Computed values

(110)-oriented LaUAs2 surface (space group P4/mmm), 5.9 Å film by PBEsol+D3(BJ) (remark: doubtful: it includes the strain energy of another functional's geometry) => surface energy γ 1.27 J/m2